{"compound": "PdCdSb(331) surface", "space_group": "F-43m", "method": "PBE", "surface energy [J/m²]": 0.66}
{"compound": "Na3TaTe4", "space_group": "P-43m", "method": "r2SCAN+rVV10", "ρ_calc [g cm⁻³]": 3.03, "decomposition energy (negative if stable) [meV per atom]": 120, "energy of cohesion [eV atom⁻¹]": 3.39}
{"compound": "LaThN2", "space_group": "I41/amd", "system": "(001) surface", "method": "r2SCAN", "surface energy [J/m²]": 1.01}
{"compound": "CuNb2PS2", "space_group": "P-6m2", "method": "r2SCAN", "heat of formation [eV atom⁻¹]": -1.01}
{"compound": "Li2ThTe3", "space_group": "C2/m", "method": "r2SCAN+rVV10", "heat of formation [eV atom⁻¹]": -1.24}
{"compound": "PbHfO4", "space_group": "P-421m", "method": "r2SCAN+rVV10", "volume [Å³ per atom]": 13.2}
{"compound": "Ga knocked out of GaN at +2% strain", "method": "VASP (LDA)", "minimum incident electron energy to displace an atom [keV]": 438, "energy stored in the Frenkel pair [eV]": 9.84, "barrier for return to the original site [eV]": 0.694, "relaxation volume Ω_rel of the pair [Å^3]": 16.1}
{"compound": "CsIrGe", "space_group": "P6_3/mmc", "method": "r2SCAN", "magnetization M [μ_B/atom]": 0.00}